Task: estimate the r²SCAN+rVV10 on rescaled r²SCAN geometries result for interstitial P in TiSi2 (Fddd) (another low site, P takes a site of Si and pushes that atom out, P next to 5 Ti and 6 Si, host Si displaced off the lattice sites, 0.00 Å from the nearest ideal Si site) (remark: not checked against measurements; the lowest interstitial has a host atom off its site, which may take a high barrier to reach).
Answer: relative energy (above r2SCAN's most stable site, which has P next to 5 Ti and 9 Si, host Si displaced off the lattice sites; without zero-point energy) 0.00 eV